First-principles data

Calculations on intermetallic ScRu4Sn3 (I4/mmm, No. 139) with r2SCAN yield a bare intraband plasma frequency ħω_p of 4.07 eV, a lowest bare plasma energy over all polarisations of 3.64 eV, a lowest volume plasmon energy Ep of 19.31 eV, a solar energy absorption of an opaque layer of 53 %, a VLT (10 nm film) of 24 % and a width of the photon-energy range with hyperbolic dispersion of 0.00 eV.
Calculations on ordered Hf0.75Ti0.25Pd3 (P4/mmm, No. 123) with r2SCAN yield an absolute value of the spin moment μS at the Ti site (SOC included) of 0.41 μB.
Calculations on LaRhPN (P4/nmm, No. 129) with r2SCAN yield an ωp of 2.69 eV, an RMS Fermi velocity of 3.14 ×10⁵ m/s, a figure of merit ρ0λ of 23.3 ×10⁻¹⁶ Ω m², a smallest principal plasma frequency of 2.38 eV, a maximum Drude plasma frequency of 3.23 eV and a product of resistivity and electron mean free path along the most favourable axis of 15.8 ×10⁻¹⁶ Ω m².
Experiment gives Na2H2P2O7(H2O)6 (phase not stated) a refractive index of 1.4645 (at 589 nm, anisotropic crystal). With r²SCAN+rVV10 shifted to the HSE06 gap, we obtain for Na2H2P2O7·6H2O (C2/c, No. 15) a zero-frequency electronic refractive index of 1.48, a high-frequency dielectric constant of 2.19, a n at 589 nm of 1.49, a long-wavelength birefringence of 0.015, a double refraction for 589 nm light of 0.015 and an Abbe no. of 87.
Calculations on SnN2Te2 (C2/m, No. 12) with r²SCAN+rVV10 yield an average Bader charge of Sn of 0.91 e, an average Bader charge of N of -0.02 e and an average Bader charge of Te of -0.44 e.
Calculations on C9H13ClN2O2 (P-1, No. 2) with r²SCAN+rVV10 yield an electric field gradient Vzz at Cl of -1.74 ×10²¹ V/m², a (Vxx − Vyy)/Vzz at the Cl site of 0.69, a Cl quadrupolar coupling constant CQ (absolute value) of 3.43 MHz and a Cl NQR frequency ν_NQR (highest line) of 1.85 MHz.
Calculations on C17H14N4S (P21, No. 4) with r²SCAN+rVV10 yield a C 2p orbital occupancy per atom of 2.7, a centroid of the occupied C 2p PDOS (E_VBM = 0) of -5.26 eV, a H 1s orbital occupancy per atom of 0.7, a centroid of the occupied H 1s PDOS (E_VBM = 0) of -6.46 eV, a N 2p orbital occupancy per atom of 3.5 and a centroid of the occupied N 2p PDOS (E_VBM = 0) of -5.46 eV.
Calculations on the cesium thulium telluride CsTm5Te8 (C2/m, No. 12) with r²SCAN+rVV10 yield a formation energy of -1.65 eV atom⁻¹.
With r2SCAN, we obtain for LiAgCuCl4 (Imma) a volume of 21.1 Å^3/atom.
With r²SCAN with spin–orbit coupling, we obtain for intermetallic ScCo4Al (F-43m, No. 216) an orbital contribution to the Sc magnetic moment with spins oriented along the a axis of -0.010 μB and an orbital contribution to the Co magnetic moment with spins oriented along the a axis of 0.075 μB.
With r2SCAN, we obtain for LaYPt4In2 (P-6m2) a modulus of rigidity (G) of 39.4 GPa, a Young modulus of 107 GPa, a lateral contraction ratio ν of 0.35, a D_calc of 12.2 g cm⁻³, an inverse volume compressibility of 118 GPa and an elastic anisotropy index Aᵁ of 0.09.
Calculations on the manganese tin oxide Mn5SnO12 (C2/m, No. 12) with r²SCAN+U+rVV10 yield an in-plane electron effective mass of 1.2 mₑ, a DOS effective mass md* of the conduction band of 1.4 mₑ, an effective density of states for electrons at room temperature of 4.3e+19 cm^-3, a splitting between the lowest CB and the next like-spin CB of 0.14 eV, a separation between Ec↑ and Ec↓ of 0.88 eV and a mh* of 4.6 mₑ.